Calculated properties

θ-Al2Cu, 3 GPa by RPBE -> density of states within about 0.2 eV of the Fermi level 0.329 states/eV per atom